Calculated properties

1. strontium nickel silicide (SrNiSi3) [I4mm, tetragonal]: GGA-PBEsol magnetic moment 0.00 μB per atom